1. amorphous HfO2 with 6.7 OH per nm², (cyclopentadienyl)tris(dimethylamido)hafnium adsorbed on a full inhibitor layer of hexanethiol (bound by HexSH + OH* → C6H13S* + H2O; 4.2 per nm²), less one molecule per cell,, 1.19 nm² cell: transition-state theory on ωB97M-V//r2SCAN+rVV10 (remark: not checked against measurements; one patch of a glass that a learned potential made; the reference layer relaxed to a lower form; with estimated vibrations) Arrhenius activation energy of molecular desorption at 250 °C 0.96 eV, log10 of the molecular desorption rate constant in s⁻¹ at 150 °C 7.6, log10 of the molecular desorption rate constant in s⁻¹ at 250 °C 9.8, log10 of the molecular desorption rate constant in s⁻¹ at 350 °C 11.3